monoclinic TlCl4 (C2/m) was studied in r2SCAN+rVV10, where its effective electron mass in the b direction equals 1.3 m0, its electron effective mass at 11° from the normal to the bc plane equals 1.8 m0 and its electron effective mass at 11° from the c axis equals 2.2 m0.

monoclinic BaCuCrTe3 (P21/m) was studied in r2SCAN+rVV10, where its effective electron mass in the b direction equals 0.82 m0, its electron effective mass at 2° from the c axis equals 1.8 m0 and its electron effective mass at 2° from the normal to the bc plane equals 7.6 m0.